Computed values

TiN(100) partially O-substituted on the N sublattice at 5.6 per nm², initially bare, recoil ejection of TiO2 from the surface, outward kick normal to the surface on all of TiO2 including shared ligands, 3 Ti-N and 8 O-Ti bonds to the surface, Ti 0.27 Å below the highest atom, A = 0.71 nm², T = 0 K by DFT-r2SCAN → average Bader charge on the bonded Ti neighbours prior to recoil 1.70 e